DFT results

Formula, Symmetry, System, Method, Remark, Result
(110) AlCaSi surface, I41md, 13.4 Å thick film, rVV10, doubtful: it includes the strain energy of another functional's geometry, specific surface energy 0.97 J m-2
(0001) FeNi3 surface, P63/mmc, 8.0 Å thick film, GGA-PBEsol, -, electron work function 5.18 eV
Pt5B2, C2/c, -, r2SCAN meta-GGA, -, formation enthalpy -0.22 eV atom⁻¹
PtRh2Fe, P4/mmm, "neutral Fe_Pt, supercell size: 32 atoms, reference: pure elements", r²SCAN+rVV10, -, formation enthalpy 0.65 eV
AuPt3La, Imm2, -, r2SCAN meta-GGA, -, calculated band gap 0.00 eV
InZn2AgSr, Imm2, -, r2SCAN meta-GGA, -, formation enthalpy -0.27 eV atom⁻¹
rhombohedral Ga2Zn3Se6, "R3, No. 146", "boron replacing zinc, substitution level 1/9", r2SCAN meta-GGA, -, a-axis lattice constant 6.794 Å; unit-cell parameter c 19.26 Å; mean dopant-site bond length (CN = 4) 2.128 Å; change in cell volume per atom -2.235 %
Al4Ga3P4As3, R3m, -, r2SCAN meta-GGA, -, a-axis lattice constant 3.926 Å; unit-cell parameter c 67.38 Å
ZrSc2YSb2, I4mm, "neutral V_Sb (next to 4 Sc, 4 Y and 1 Zr), 30 atoms per supercell", SCAN, -, average DOS within approximately ±0.4 eV of the Fermi level 1.004 states/eV per atom
(10-10) InAgPd2Sc4 surface, R-3m, 6.8 Å thick film, r2SCAN meta-GGA, -, mean NN distance 2.758 Å; film thickness t from the outermost nuclear positions 5.707 Å; shortest nearest-neighbor distance 2.518 Å
Sc2CuGa2, P4/mbm, "neutral Ga vacancy, 30-atom cell, from the pure elements", r2SCAN meta-GGA, -, formation enthalpy 2.04 eV
(100) Ga2BaGe2 surface, I4/mmm, 17.8 Å thick film, GGA-PBEsol, -, electron work function 3.70 eV
LiTiFePt, F-43m, "(110) surface, 8.3 Å film", DFT-LDA, -, average DOS within approximately ±0.2 eV of the Fermi level 0.962 states/eV per atom; spin polarisation near the Fermi level -51.68 %; maximum site-projected spin moment 2.338 Bohr magnetons
CuAg3, P-6m2, "Pt_Cu, 1/9 substitution", GGA-PBEsol, doubtful, substitutional energy -0.62 eV
(110) Fe2HfGe surface, Fm-3m, 8.4 Å thick film, PBEsol+DMFT, -, maximum PM-phase persistent d-shell moment 0.870 Bohr magnetons; largest instantaneous d-electron local moment 1.959 Bohr magnetons; mass enhancement factor 1.804
Hf4InGaC2, C2/m, -, PET-OMat-S (machine-learned potential), -, "Hill-averaged shear modulus GH 90.45 GPa; polycrystalline Young's modulus (Hill) 221.4 GPa; highest Γ-point phonon frequency of the simulation cell 618.1 cm⁻¹; energy of mixing ΔE_mix (reference states: Hf2GaC and Hf2InC, both in space group P63/mmc) 11.60 meV per atom; Poisson's ratio (Voigt–Reuss–Hill average) 0.224; vL (polycrystal) 4.773 km s⁻¹"